{"compound": "α-cristobalite SiO2(101) with 4.9 single silanols per nm²", "system": "band of the C-C stretch of CH bonded to two C and Hf (mixed with the bend of CH bonded to two C and Hf; the 2nd highest in wavenumber of 3 such; 6 modes per cell) at the reacting site after the step O-H* + Hf(MeCp)2Me(OMe) → O-Hf(MeCp)2(OMe)* + CH4, 1.6 nm² cell", "method": "r²SCAN+rVV10", "remark": "such values missed their lab check in r2SCAN+rVV10; the product may have lower forms", "harmonic wavenumber of the band's lowest mode [cm-1]": 1375, "harmonic wavenumber of the band's highest mode [cm-1]": 1441}
{"compound": "β-Si3N4(0001) with 6.0 OH and 6.0 NH per nm²", "system": "band of the O-H stretch of hydrogen-bonded OH bonded to Si (9 modes per cell), 1.5 nm² cell", "method": "r²SCAN+rVV10", "remark": "such values missed their lab check in r2SCAN+rVV10", "harmonic wavenumber of the band's lowest mode [cm-1]": 3600, "harmonic wavenumber of the band's highest mode [cm-1]": 3617, "harmonic wavenumber (as seen by a field normal to the surface) [cm-1]": 3600, "harmonic wavenumber (as seen by a field parallel to the surface) [cm-1]": 3610}
{"compound": "Si(110) with each topmost Si atom capped by a single H", "system": "band of the rock of CH3 bonded to Si (the highest in wavenumber of 3 such; 3 modes per cell) at the reacting site after the step Si-H* + SiMe3(NMe2) → Si-SiMe3* + HNMe2, simulation cell of 1.3 nm²", "method": "r²SCAN+rVV10", "remark": "the product may have lower forms", "harmonic wavenumber of the band's lowest mode [cm-1]": 847, "harmonic wavenumber of the band's highest mode [cm-1]": 852}
{"compound": "hydroxylated α-Al2O3(0001), with 15.3 bridging OH per nm²", "system": "band of the bend of OH bonded to two Al (mixed with the bend of OH bonded to two Al and Hf; the lower in wavenumber of 2 such; 3 modes per cell) at the reacting site after the step O-H* + HfI4 → O-HfI3* + HI, 1.4 nm² cell", "method": "r²SCAN+rVV10", "remark": "such values missed their lab check in r2SCAN+rVV10; the product may have lower forms", "harmonic wavenumber of the band's lowest mode [cm-1]": 834, "harmonic wavenumber of the band's highest mode [cm-1]": 845}
{"compound": "AlN(10-10) fully covered with Al–NH2 and N–H groups (one adsorbate per top-layer Al or N)", "system": "band of the antisymmetric N-H stretch of weakly hydrogen-bonded NH2 bonded to Al (6 modes per cell) at the reacting site before the step N-H* + HfCl4 → N-HfCl3* + HCl, simulation cell of 0.9 nm²", "method": "r²SCAN+rVV10", "harmonic wavenumber of the band's lowest mode [cm-1]": 3554, "harmonic wavenumber of the band's highest mode [cm-1]": 3558}